DFT results

atomic F on bare m-ZrO$_2$ (001), adsorbate density 0.93 nm^-2
functional: ωB97M-V//r2SCAN+rVV10
remark: not checked against measurements; the surface is metastable, as it has a lower form; a bond of the surface opens
E$_{slab}$+ads − E$_{slab}$ − E$_{ads}$,free: -3.62 eV
adsorption energy per half F$_2$ molecule consumed, free F$_2$ as reference: -2.80 eV

AlCl3 adsorbed on the hydroxylated (0001) surface of α-Al2O3 carrying 5.1 terminal and 5.1 bridging OH per nm², molecular adsorption, coverage 0.73 nm⁻²
functional: r2SCAN+rVV10
remark: not checked against measurements; counts from the monomer, though the vapour can be largely dimers; a bond of the surface opens
E$_{slab}$+ads − E$_{slab}$ − E$_{ads}$,free: -2.65 eV

H$_2$O-adsorbed hydroxylated bixbyite In$_2$O$_3$ (111) surface, 3.4 bridging OH groups/nm², coverage 0.56 × 10¹⁴ cm⁻², molecular state
functional: r2SCAN+rVV10
remark: not checked against measurements
E$_{slab}$+ads − E$_{slab}$ − E$_{ads}$,free: -1.15 eV

Hf(OiPr)4 adsorbed on α-cristobalite SiO2(101) with 2.4 OSiMe3 and 2.4 OH per nm², coverage 0.61 × 10¹⁴ cm⁻², molecular state
functional: HSE06-D3//r2SCAN+rVV10
remark: not checked against measurements; one of several forms of this termination; counts from the monomer, though the vapour can be largely dimers
E$_{slab}$+ads − E$_{slab}$ − E$_{ads}$,free: -0.92 eV

O(ads) on bare Ti(0001), atomic adsorption, adsorbate density 0.84 nm^-2
functional: vdW-DF2
remark: the same calculation in r2SCAN+rVV10 missed its lab check
E$_{slab}$+ads − E$_{slab}$ − E$_{ads}$,free: -8.77 eV
adsorption energy per half O$_2$ molecule consumed, free O$_2$ as reference: -6.08 eV

SiH(NMe2)3 adsorbed on Si(111), with one CH3 on each top Si atom, coverage 0.87 × 10¹⁴ cm⁻², molecular state
functional: RPBE-D3//r2SCAN+rVV10
remark: not checked against measurements
E$_{slab}$+ads − E$_{slab}$ − E$_{ads}$,free: -0.46 eV

MoF$_5$* on the Si-terminated hexagonal MoSi$_2$(10-11) surface
functional: optB88-vdW//rev-vdW-DF2
remark: the same calculation in rev-vdW-DF2 missed its lab check; the surface itself rearranges
chemisorption or physisorption energy (negative if bound): -2.46 eV
energy of formation from Mo(s), HF(g) and H$_2$(g): -3.50 eV

CH3 adsorbed on Ir(111) precovered with 7.8 CH per nm², 1.03 nm² cell
functional: optB88-vdW//rev-vdW-DF2
remark: the same calculation in rev-vdW-DF2 missed its lab check on clean surfaces
chemisorption or physisorption energy (negative if bound): -1.94 eV
change in adsorption energy relative to the clean surface (positive = weaker binding): 0.25 eV

SiMe3(NMe2) adsorbed on bare amorphous InGaZnO4, coverage 0.86 per nm², intact
functional: r2SCAN+rVV10
remark: not checked against measurements; one small patch, and a learned potential made the glass
E$_{slab}$+ads − E$_{slab}$ − E$_{ads}$,free: -1.97 eV

HF adsorbed on hydroxylated m-HfO$_2$(-111), 2.3 terminal + 2.3 bridging OH nm⁻², coverage 0.76 × 10¹⁴ cm⁻², molecular state
functional: r2SCAN+rVV10
remark: not checked against measurements; at best metastable, as a reacted form is lower in r2SCAN+rVV10
E$_{slab}$+ads − E$_{slab}$ − E$_{ads}$,free: -0.77 eV

surface-bound (CH$_3$)$_3$CNH$_2$ on silicon-terminated Mo$_5$Si$_3$(110)
functional: rev-vdW-DF2
remark: this method missed its lab check
chemisorption or physisorption energy (negative if bound): -1.04 eV
formation energy relative to CH$_4$(g), NH$_3$(g) and H$_2$(g): 1.56 eV

SiH$_4$ on AlN(0001) where each top Al atom carries either NH$_2$ (three in four) or NH$_3$ (one in four), coverage 1.00 × 10¹⁴ cm⁻², molecular state
functional: HSE06-D3//r2SCAN+rVV10
remark: not checked against measurements; the slab has an unscreened polarization field
E$_{slab}$+ads − E$_{slab}$ − E$_{ads}$,free: -0.27 eV

SiH4 adsorbed on Ru(0001) precovered with 11.8 O per nm², 1.02 nm² cell
functional: r2SCAN+rVV10//rev-vdW-DF2
remark: the same calculation in rev-vdW-DF2 missed its lab check on clean surfaces; it may split as it lands
chemisorption or physisorption energy (negative if bound): -0.27 eV

Zr(NMe2)4 adsorbed on TiN(111), with a full layer of O in the places of the next N, and H on one O in three, coverage 0.62 × 10¹⁴ cm⁻², molecular state
functional: r2SCAN+rVV10
remark: not checked against measurements; an idealized termination; at best metastable, as a reacted form is lower in r2SCAN+rVV10
E$_{slab}$+ads − E$_{slab}$ − E$_{ads}$,free: -0.92 eV

SiI$_2$ adsorbed on the (131) surface of C54-phase TiSi$_2$ with mixed Si/Ti termination (lattice parameters a < b < c)
functional: rev-vdW-DF2
remark: this method missed its lab check; some starts fell apart, so it may be short-lived
chemisorption or physisorption energy (negative if bound): -3.09 eV
formation energy relative to HI(g), SiH$_4$(g) and H$_2$(g): -3.18 eV

SiCl4 adsorbed on bare GaN(10-10), coverage 1.01 per nm², intact
functional: RPA+rSE@PBEsol//r2SCAN+rVV10
remark: not checked against measurements; at best metastable, as a reacted form is lower in r2SCAN+rVV10
E$_{slab}$+ads − E$_{slab}$ − E$_{ads}$,free: -0.58 eV

acetylacetone (enol) adsorbed on a free monolayer of WSe2, coverage 0.66 × 10¹⁴ cm⁻², molecular state
functional: r2SCAN+rVV10
remark: not checked against measurements
E$_{slab}$+ads − E$_{slab}$ − E$_{ads}$,free: -0.53 eV

Al(Me-amd)I2 adsorbed on Al-terminated θ-CuAl2(001), Me-amd: N,N'-dimethylacetamidinate
functional: r2SCAN+rVV10//rev-vdW-DF2
remark: the same calculation in rev-vdW-DF2 missed its lab check
chemisorption or physisorption energy (negative if bound): -2.31 eV
formation energy with Al(s), CH$_4$(g), NH$_3$(g), HI(g) and H$_2$(g) as reference species: -0.69 eV

HfCl$_4$ over fluorinated c-Y$_2$O$_3$(111) (bixbyite, 9.3 F per nm²), coverage 0.52 × 10¹⁴ cm⁻², molecular state
functional: HSE06-D3//r2SCAN+rVV10
remark: not checked against measurements; one of several forms of this termination
E$_{slab}$+ads − E$_{slab}$ − E$_{ads}$,free: -2.90 eV

AlCl adsorbed on Ni(111)
functional: optB88-vdW//rev-vdW-DF2
remark: the same calculation in rev-vdW-DF2 missed its lab check
chemisorption or physisorption energy (negative if bound): -2.91 eV
energy of formation from Al(s), HCl(g) and H$_2$(g): -2.71 eV

adsorbed CH$_4$ on bare Pt(111), coverage 0.94 × 10¹⁴ cm⁻², molecular state
functional: r2SCAN+rVV10
remark: this method missed its lab check
E$_{slab}$+ads − E$_{slab}$ − E$_{ads}$,free: -0.21 eV

SiHMe3 adsorbed on fluorinated β-Ga2O3(010), with 2.9 terminal F and 8.7 bridging F per nm², coverage 0.73 × 10¹⁴ cm⁻², molecular state
functional: HSE06-D3//r2SCAN+rVV10
remark: not checked against measurements; the surface is metastable, as it has a lower form; at best metastable, as a reacted form is lower in r2SCAN+rVV10
E$_{slab}$+ads − E$_{slab}$ − E$_{ads}$,free: -1.16 eV

CH$_2$CNH/Cu(111) adsorption system
functional: optB88-vdW//rev-vdW-DF2
remark: the same calculation in rev-vdW-DF2 missed its lab check
chemisorption or physisorption energy (negative if bound): -0.73 eV
formation energy relative to CH$_4$(g), NH$_3$(g) and H$_2$(g): 3.50 eV

hexafluorobutadiene adsorbed on bare RuAl(110), coverage 1.00 × 10¹⁴ cm⁻², molecular state
functional: r2SCAN+rVV10
remark: this method missed its lab check; at best metastable, as a reacted form is lower in r2SCAN+rVV10
E$_{slab}$+ads − E$_{slab}$ − E$_{ads}$,free: -2.75 eV